First-principles data

- wurtzite AlN (P63mc), Ga on Al's site next to Zr on Al's site, charge 0, spin 1/2, about Cs symmetry, nucleus: Al with 4 N at 1.85 to 1.90 Å, 3.25 Å from the atom with the most spin, mean of 2 alike: HSE06 quadrupole coupling constant C_Q(²⁷Al) 2.37 MHz, asymmetry parameter η 0.78, site spin magnetisation (Voronoi-cell integration) 0.009 electrons, local s-channel spin population (PAW-sphere projection) 0.001 electrons, PAW-sphere p spin population of the atom 0.001 electrons, d-projected spin magnetization within the atom's PAW sphere 0.001 electrons